Calculated properties

According to PBEsol, monoclinic Cd$_{8}$SO$_{4}$SeTe$_{2}$ (Pm, No. 6) (remark: doubtful: the cell and its end members may not have kept one structure) has a mixing energy relative to Cd$_{8}$S$_{5}$SeTe$_{2}$ and Cd$_{8}$O$_{5}$SeTe$_{2}$ in the Pmm2 structure of 26.42 meV/atom.